Calculated properties

| formula | case | method | remark | Gibbs energy of the product complex relative to the separated reactants (25 °C) [kJ/mol] |
|---|---|---|---|---|
| H3PO4 attack on a Ga(OH)2(H2O)-AsH2 cluster representing GaAs with Ga–As bond rupture in aqueous medium | plus 6 explicit H2O, etchant conc. 1 M, route beginning with attachment of the incoming group to the metal | ωB97M-V/C-PCM//B3LYP-D4 | this method missed its lab check; a structure keeps a stray imaginary mode; includes the metal's uptake of water; the metal may hold too few waters | -30.6 |